Simulation summary

We ran transition-state theory on r²SCAN+rVV10 on the reaction [C5H7O2]* + Ru(EtCp)(NC4H4) → EtCp* + [C5H7O2]Ru(NC4H4)* (Ru(EtCp)(NC4H4) = (ethylcyclopentadienyl)(pyrrolyl)ruthenium) at a full inhibitor layer of acetylacetone (enol) (bound by Hacac → C5H7O2* + ½ H2; 3.4 per nm²) on clean TiN(100) (supercell area 1.78 nm², p_gas = 10 Pa) (remark: not checked against measurements; from a constrained structure, not a true saddle; its electronic state is in doubt; the final products' energy is unknown; with estimated vibrations) and found that its log₁₀ of the net reaction rate per surface site (s⁻¹) at 150 °C, side reactions ignored is -75.2, its log₁₀ of the net reaction rate per surface site (s⁻¹) at 250 °C, side reactions ignored is -61.0 and its log₁₀ of the net reaction rate per surface site (s⁻¹) at 350 °C, side reactions ignored is -51.4.